DFT results

| Formula | Space group | Method | Result |
|---|---|---|---|
| Ba2SrInGaSn2 | P1, no. 1 | MACE-MPA-0 (machine-learned potential) | shear modulus (Hill average) 15.25 GPa; Young's modulus (Hill average) 38.60 GPa; highest zone-centre vibration of the computed cell 173.5 cm⁻¹; energy of mixing from Ba3InGaSn2 and Sr3InGaSn2 in the Imm2 structure 10.47 meV/atom; Poisson's ratio (Hill average) 0.266; longitudinal speed of sound in a polycrystal 3.021 km/s |
| CoPdZn2 | P4/mmm, no. 123 | PET-OMat-S (machine-learned potential) | shear modulus (Hill average) 58.26 GPa; Young's modulus (Hill average) 154.3 GPa; elastic constant C11 184.7 GPa; elastic constant C12 127.0 GPa; elastic constant C13 126.0 GPa; elastic constant C33 188.2 GPa |
| NbW3 | Immm, no. 71 | PBEsol | shear modulus (Hill average) 129.8 GPa; Young's modulus (Hill average) 338.4 GPa; Poisson's ratio (Hill average) 0.304; longitudinal speed of sound in a polycrystal 5.255 km/s; transverse speed of sound in a polycrystal 2.790 km/s; elastic Debye temperature 368.0 K |
| Ca6AuAg | I4/mmm, no. 139 | PET-OMAD-S (machine-learned potential) | shear modulus (Hill average) 13.98 GPa; Young's modulus (Hill average) 35.54 GPa; elastic constant C11 40.89 GPa; elastic constant C12 23.00 GPa; elastic constant C13 17.21 GPa; elastic constant C33 37.24 GPa |
| Ga2AlAs2Sb | Imm2 | PBEsol | shear modulus (Hill average) 37.04 GPa; Young's modulus (Hill average) 92.90 GPa; Poisson's ratio (Hill average) 0.254; longitudinal speed of sound in a polycrystal 4.779 km/s; transverse speed of sound in a polycrystal 2.744 km/s; elastic Debye temperature 311.8 K |
| Al2B4As3PSb2 | Cm, no. 8 | PET-OMAD-S (machine-learned potential) | shear modulus (Hill average) 56.84 GPa; Young's modulus (Hill average) 141.8 GPa; highest zone-centre vibration of the computed cell 677.6 cm⁻¹; energy of mixing from AlB2P2Sb and AlB2As2Sb in the P3m1 structure -21.93 meV/atom; Poisson's ratio (Hill average) 0.247; Vickers hardness (empirical estimate) 8.583 GPa |
| NiTaO4 | I41md, no. 109 | PET-OMat-S (machine-learned potential) | shear modulus (Hill average) 56.79 GPa; Young's modulus (Hill average) 149.8 GPa; elastic constant C11 292.9 GPa; elastic constant C12 47.51 GPa; elastic constant C13 102.8 GPa; elastic constant C33 167.9 GPa |
| MgZn4Se4Te | Cm, no. 8 | PET-OMAD-S (machine-learned potential) | shear modulus (Hill average) 22.53 GPa; Young's modulus (Hill average) 59.50 GPa; Poisson's ratio (Hill average) 0.320; longitudinal speed of sound in a polycrystal 4.127 km/s; transverse speed of sound in a polycrystal 2.122 km/s; elastic Debye temperature 244.6 K |
| K2FeRuO6 | R3m, no. 160 | PET-OMat-S (machine-learned potential) | shear modulus (Hill average) 26.88 GPa; Young's modulus (Hill average) 69.62 GPa; highest zone-centre vibration of the computed cell 681.0 cm⁻¹; Poisson's ratio (Hill average) 0.295; longitudinal speed of sound in a polycrystal 4.996 km/s; transverse speed of sound in a polycrystal 2.695 km/s |
| Mn4AlGa3Ge4 | I4mm, no. 107 | PET-OMat-S (machine-learned potential) | shear modulus (Hill average) 52.40 GPa; Young's modulus (Hill average) 135.3 GPa; highest zone-centre vibration of the computed cell 329.4 cm⁻¹; energy of mixing from MnGaGe and MnAlGe in the P4/nmm structure 1.343 meV/atom; Poisson's ratio (Hill average) 0.291; longitudinal speed of sound in a polycrystal 5.095 km/s |
| Ga4BAs4Sb | R3m, no. 160 | PET-OMat-S (machine-learned potential) | shear modulus (Hill average) 34.49 GPa; Young's modulus (Hill average) 86.99 GPa; elastic constant C11 103.6 GPa; elastic constant C12 37.02 GPa; elastic constant C13 34.24 GPa; elastic constant C33 130.4 GPa |
| TaAsTe | Immm, no. 71 | PET-OMAD-S (machine-learned potential) | shear modulus (Hill average) 51.90 GPa; Young's modulus (Hill average) 132.5 GPa; Poisson's ratio (Hill average) 0.276; longitudinal speed of sound in a polycrystal 4.031 km/s; transverse speed of sound in a polycrystal 2.241 km/s; elastic Debye temperature 271.3 K |
| Ti3Mn4Cr | Im-3m, no. 229 | MACE-MPA-0 (machine-learned potential) | shear modulus (Hill average) 72.06 GPa; Young's modulus (Hill average) 191.9 GPa; elastic constant C11 332.7 GPa; elastic constant C12 117.9 GPa; elastic constant C44 54.87 GPa; highest zone-centre vibration of the computed cell 296.8 cm⁻¹ |
| Ti2Mo6Al | C2/m, no. 12 | MACE-MPA-0 (machine-learned potential) | shear modulus (Hill average) 81.52 GPa; Young's modulus (Hill average) 218.1 GPa; Poisson's ratio (Hill average) 0.338; longitudinal speed of sound in a polycrystal 6.377 km/s; transverse speed of sound in a polycrystal 3.158 km/s; elastic Debye temperature 420.9 K |
| IrNi2AgO6 | R3 | MACE-MPA-0 (machine-learned potential) | shear modulus (Hill average) 44.43 GPa; Young's modulus (Hill average) 120.9 GPa; elastic constant C11 219.3 GPa; elastic constant C12 125.3 GPa; elastic constant C13 106.2 GPa; elastic constant C33 193.7 GPa |
| MgHgSi2P4 | I-4, no. 82 | r2SCAN | shear modulus (Hill average) 41.41 GPa; Young's modulus (Hill average) 106.3 GPa; elastic constant C11 125.1 GPa; elastic constant C12 59.70 GPa; elastic constant C13 65.79 GPa; elastic constant C33 107.6 GPa |